First-principles data

Formula, Space group, System, Theory, Remark, γ_surf [J m-2]
vacancy-ordered double perovskite K2PtBr6, Fm-3m, "(111) surface, 18.3 Å film", LDA, doubtful: it includes the strain energy of another functional's geometry, 0.11
zincite (ZnO), -, "(10-10)-oriented surface, 5.7 Å thick film", PBEsol, -, 1.18